Q: What does MGGAC give for titanium tin platinum sulfide (Ti2SnPtS8) (P2/m, #10) (+1% biaxial strain in the (001) plane)?
A: The calculated band gap is 0.30 eV.